{"compound": "orthorhombic Y₄IrTe₃ (yttrium iridium telluride)", "space_group": "Cmmm", "system": "La-on-Y substitution (next to 2 Ir and 4 Te), sublattice concentration 1/16", "method": "r²SCAN", "density of states within about 0.4 eV of the Fermi level [states/eV per atom]": 0.588}
{"compound": "Sr2Ag4Zn3In", "space_group": "C222", "system": "Hg substituting for Zn (8-fold site), 1 in 9", "method": "TM", "density of states within about 0.4 eV of the Fermi level [states/eV per atom]": 0.486}